First-principles data

- amorphous SiO2 surface with OH at an areal density of 4.1 nm⁻², N atom (in a molecule with no bond to the surface; bonded to H and 2 C; accepting an H bond from O) of intact adsorbed HNMe2, at a coverage of 0.69/nm²: r²SCAN ΔSCF on r²SCAN+rVV10 geometries (remark: its lab check passed, but had no case like this; one small patch, and a learned potential made the glass; the surface is metastable, as it has a lower form; at best metastable, as a reacted form is lower) N 1s XPS binding energy referred to the vacuum level of the surface before adsorption and calibrated to a single measured peak 405.87 eV